DFT results

Crystal	Space group	System	Method	Calculated band gap [eV]
calcium niobium nitride (Ca2NbN3)	C2/c, No. 15	-	B1WC	3.44
GeSi2O6	C222, No. 21	ε_biax = -1.6% in the (001) plane	GGA-PBEsol	4.40
CoAuInSb	P2/m	-	MN12-SX	0.00
ordered Ta0.25Nb0.75AsSe	C2, No. 5	external pressure of 2.5 GPa	HSEsol	0.00